Calculated properties

Formula  Method  Remark  Result
Ge24Te45.6Se30.4 glass  HSE06  a learned potential made the glass  computed bandgap without tail states 1.56 eV
57B2O3·35Li2O·8Al2O3 glass  r²SCAN with HSE06's shift  a learned potential made the glass  computed Eg (Tauc) 7.05 eV; index of refraction at 633 nm 1.533
43.4ZnO·31.7GeO2·19WO3·5.8In2O3 glass  r²SCAN+rVV10  a learned potential made the glass  mass density 5.599 g/cm3; modulus of elasticity in tension 69.6 GPa; cation coordination number (mean) 4.69; mean bond distance 1.925 angstrom; formation energy -1.84 eV atom⁻¹
66.7SiO2·22.7Al2O3·10.7Y2O3 glass  r²SCAN+rVV10  a learned potential made the glass  mass density 2.997 g/cm3; modulus of elasticity in tension 90.8 GPa; cation coordination number (mean) 4.54; mean bond distance 1.843 angstrom; formation energy -3.17 eV atom⁻¹
45Ta2O5·25.2Bi2O3·9.9La2O3·19.8TiO2 glass  r²SCAN with HSE06's shift  a learned potential made the glass  computed Eg (Tauc) 4.14 eV; index of refraction at 633 nm 2.222
As50Sb12Te38 glass  r²SCAN with HSE06's shift  a learned potential made the glass  index of refraction at 1550 nm 4.540
Ga20Ge10Sb32Te38 glass  r²SCAN with HSE06's shift  a learned potential made the glass  index of refraction at 1550 nm 4.704
Ge40As18S42 glass  a learned potential  -  mass density 3.702 g/cm3; atom density 39.81 atoms/nm³; mean coordination number (MCN) 2.946
Si30B15N40H15 glass (2.541 g/cc)  r²SCAN with HSE06's shift  a learned potential made the glass; this method failed a lab check: refractive index  index of refraction at 633 nm 2.273
63SiO2·21.2La2O3·15.8ZrO2 glass  r²SCAN  a learned potential made the glass  low-frequency dielectric constant 13.5
amorphous Si oxynitride with 30% N  r²SCAN with HSE06's shift  a learned potential made the glass  computed Eg (Tauc) 5.15 eV; index of refraction at 633 nm 1.631
amorphous Ge25As9S66  a learned potential  -  mass density 2.530 g/cm3; atom density 33.07 atoms/nm³; mean coordination number (MCN) 2.598
Ge13Te37S50 glass  r²SCAN with HSE06's shift  a learned potential made the glass; this method failed a lab check: Tauc gap, between like materials  computed Eg (Tauc) 0.928 eV
69.6ZnO·21.7WO3·8.7In2O3 glass  r²SCAN+rVV10  a learned potential made the glass  mass density 6.137 g/cm3; modulus of elasticity in tension 68.5 GPa; cation coordination number (mean) 4.65; mean bond distance 1.985 angstrom; formation energy -1.81 eV atom⁻¹
Si32N38H30 glass (2.687 g/cc)  r²SCAN  a learned potential made the glass  low-frequency dielectric constant 7.97
amorphous Ge47Si23Se30  r²SCAN  a learned potential made the glass  low-frequency dielectric constant 14.6
B15C70N15 glass (3.295 g/cc)  r²SCAN+rVV10  a learned potential made the glass  modulus of elasticity in tension 760 GPa; average CN 3.84; mean bond distance 1.534 angstrom; formation energy 0.340 eV atom⁻¹; p 16 GPa
Si5B25C55N15 glass (3.049 g/cc)  r²SCAN with HSE06's shift  a learned potential made the glass; this method failed a lab check: refractive index  index of refraction at 633 nm 2.804
amorphous Sb29Ge11Se45Te15  r²SCAN with HSE06's shift  a learned potential made the glass; this method failed a lab check: Tauc gap, between like materials  computed Eg (Tauc) 1.17 eV
Ge25Si5Sb11Se59 glass  r²SCAN  a learned potential made the glass  low-frequency dielectric constant 16.2
La0.91Hf0.09O1.432N0.075 glass  r²SCAN  a learned potential made the glass  low-frequency dielectric constant 25.2
Ge11As6Se74S9 glass  r²SCAN with HSE06's shift  a learned potential made the glass  index of refraction at 1550 nm 2.520
44.9Ta2O5·55.1TiO2 glass  r²SCAN  a learned potential made the glass  low-frequency dielectric constant 22.2
amorphous Si65B35 oxide  r²SCAN with HSE06's shift  a learned potential made the glass  computed Eg (Tauc) 8.22 eV; index of refraction at 633 nm 1.453